With HSE06, we obtain for the (100) surface of CdZnS2 [Pmn21] (3.9 Å film) a surface energy σ of 0.30 J/m².
With r²SCAN, we obtain for the (10-10) surface of β-CN2Sr (6.8 Å thin film) a VBM depth below vacuum of 5.12 eV.
With TASK, we obtain for Au substituting for Si in 2H-SiC [P63mc] (6.25% Au) a computed largest eigenvalue gap in the neighborhood of the Fermi level of 1.893 eV and a computed energy gap between occupied and unoccupied states of 0.308 eV. Experiment gives undoped SiC (2H, P63mc) a band gap of 3.2 eV.
Calculations on the (001) surface of Sc8Ta [I4/mmm, #139] (6.7 Å thin film) with r2SCAN+SOC yield a N(E) within ~0.2 eV of EF of 1.845 states/eV per atom.
Calculations on CrFe3Sb4 [P-3m1, #164] with HSEsol yield a N(E) within ~0.2 eV of EF of 0.570 states/eV per atom, a near-EF spin polarization of -34.42 % and a highest spin moment of any atom of 3.492 μB.
With PBEsol, we obtain for the (100) surface of S2Te3Zn5 [I-4m2, #119] (6.2 Å thin film) (remark: doubtful: the cells may differ in a second way, such as a distortion that only some of them made, so their differences needn't come from the stated change) a computed Eg (direct) of 1.384 eV.
Calculations on the (100) surface of Au4Y [C2/m, #12] (10.0 Å thin film) with r²SCAN yield a N(E) within ~0.2 eV of EF of 0.381 states/eV per atom.
With r2SCAN+rVV10, we obtain for the (100) surface of CaGaZn3 [I4mm, #107] (4.2 Å thin film) (remark: doubtful: it includes the strain energy of another functional's geometry) a surface energy σ of 1.15 J/m².